orthorhombic AlGaS₂Se [#36], biaxially strained by +0.8% in the (010) plane
functional: DD-r²SCANH
calculated band gap: 3.56 eV

Hf2ReS3Se3 [Cm], +0.5% biaxial strain in the (001) plane
functional: r²SCAN+D3(BJ)
calculated band gap: 0.00 eV

tetragonal LiAlO₂ (lithium aluminum oxide) [#122], I-42d-ordered
functional: MS1
calculated band gap: 5.85 eV

rhombohedral Ba₂TlNbO₆ (barium thallium niobium oxide) [#148]
functional: HSE
calculated band gap: 3.70 eV

stannite CuMn₂InSe₄, -1% [110] uniaxial strain
functional: HSE
calculated band gap: 1.89 eV

trigonal ScTlSe₂O₈ [#164]
functional: DD-RSH-CAM
calculated band gap: 7.65 eV

orthorhombic intermetallic LaIrSn₂ [#63], in the unit cell of LaIrGa₂
functional: HSE
calculated band gap: 0.00 eV

TaNbNi2Si2 [Pmn21], at 4 GPa
functional: HISS
calculated band gap: 0.00 eV

cubic Cs₂SiF₆ [#225]
functional: HISS
calculated band gap: 10.47 eV

trigonal AgGaP₂Se₆ [#163]
functional: B3LYP
calculated band gap: 1.78 eV
measured: AgGaP2Se6 (β, trigonal): band gap = 1.91 eV

tetragonal CsNaPo [#129]
functional: GGA-PBEsol
calculated band gap: 1.36 eV

orthorhombic intermetallic Ta₃Ru₄Cu [#47], uniaxial [001] strain of +2%, laterally clamped
functional: r²SCAN
calculated band gap: 0.00 eV

β-W-type Nb₃In, biaxially strained by -1% in the (001) plane
functional: HSE
calculated band gap: 0.00 eV
measured: unstrained Nb3In (Pm-3n): band gap = 0 eV (a metal, no gap)

PdO2F2 [P-1], +1.6% biaxial strain in the (100) plane
functional: r²SCAN+D3(BJ)
calculated band gap: 1.12 eV

rhombohedral PbZnTe₂ (lead zinc telluride) [#160]
functional: SG4
calculated band gap: 0.72 eV

monoclinic intermetallic Pt₄Au₂Ag₃ [#12]
functional: HSE
calculated band gap: 0.00 eV

InB3N4 [Amm2], +0.75% biaxial strain in the (010) plane
functional: mTASK
calculated band gap: 1.64 eV

trigonal Ge₃S₄Te₂ [#156], biaxially strained by +1% in the (0001) plane
functional: HSE06+D3(BJ)
calculated band gap: 0.00 eV

MnFe2PdNi2 [Pmmm]
functional: r²SCAN
remark: not the ground state
calculated band gap: 0.00 eV

HfSSe, two-dimensional (2D) nanosheet
functional: GGA-PBEsol
calculated band gap: 0.64 eV

C10H8Br2F2N2Pd [P-1]
functional: HSE
calculated band gap: 3.78 eV

R-Nb₂O₅, biaxially strained by +0.75% in the (100) plane
functional: DD-r²SCANH
calculated band gap: 4.72 eV
measured: Nb2O5 (phase not stated): band gap = 3.4 eV (n-type)

tetragonal Ge₂TeSe [#123], uniaxial [110] strain of +1%, laterally clamped
functional: SCAN+rVV10
calculated band gap: 0.00 eV

trigonal MgHg₂SSe₂ [#156], in the unit cell of MgCd₂SSe₂
functional: r²SCAN
calculated band gap: 0.00 eV